Computed values

We ran DFT-LDA on Rb2KInI2Br2 [P2/m] (remark: doubtful) and found that its reciprocal of the direction-averaged inverse hole effective mass is 1.322 m_0.
When NaKPdH2 [I4mm] is calculated with MGGAC (remark: doubtful: the gap is so narrow that the bands may be inverted), the reciprocal of the direction-averaged inverse hole effective mass is 0.526 m_0.
We ran BEEF-vdW on CaTl2SnSe4 [I-42m] and found that its reciprocal of the direction-averaged inverse hole effective mass is 0.535 m_0, its elastic constant C11 is 33.82 GPa, its elastic constant C12 is 9.31 GPa, its elastic constant C13 is 12.78 GPa and its elastic constant C33 is 58.45 GPa.
When PdO2F2 [P-1] is calculated with rVV10 (remark: doubtful), the reciprocal of the direction-averaged inverse hole effective mass is 3.618 m_0.
When Cs2HgIBr3 [Immm] is calculated with DFT-LDA, the reciprocal of the direction-averaged inverse hole effective mass is 0.363 m_0, the G_VRH is 5.82 GPa, the VRH-averaged elastic modulus E is 15.95 GPa, the VRH Poisson's ratio is 0.371 and the isotropic aggregate V_P is 2.387 km s⁻¹.
We ran rMGGAC on HfGe2SiO8 [I-4m2] and found that its reciprocal of the direction-averaged inverse hole effective mass is 2.368 m_0.
When Cs2NaRhI4Br2 [C2/m] is calculated with DFT (PBEsol) (remark: doubtful), the reciprocal of the direction-averaged inverse hole effective mass is 1.207 m_0.
We ran HLE17 on Cd5S4Se [I-4] and found that its reciprocal of the direction-averaged inverse hole effective mass is 0.464 m_0.
We ran HISS+SOC on InAlPSb [Pmc2_1] and found that its reciprocal of the direction-averaged inverse hole effective mass is 0.234 m_0, its G_VRH is 36.42 GPa, its VRH-averaged elastic modulus E is 92.69 GPa, its highest Γ-point phonon frequency of the simulation cell is 438.6 1/cm, its VRH Poisson's ratio is 0.273 and its Vickers hardness (empirical model) is 5.499 GPa.
When BeZnS2 [P-4m2] is calculated with DFT (PBEsol), the reciprocal of the direction-averaged inverse hole effective mass is 0.433 m_0, the G_VRH is 46.60 GPa, the VRH-averaged elastic modulus E is 118.8 GPa, the elastic constant C11 is 157.2 GPa and the elastic constant C12 is 36.06 GPa.
When RbCsMgBrCl3 [I4mm] is calculated with DFT (PBEsol) (remark: doubtful), the reciprocal of the direction-averaged inverse hole effective mass is 2.697 m_0.
We ran r2SCAN meta-GGA on Li2CS3 [P2_1/m] and found that its reciprocal of the direction-averaged inverse hole effective mass is 1.455 m_0.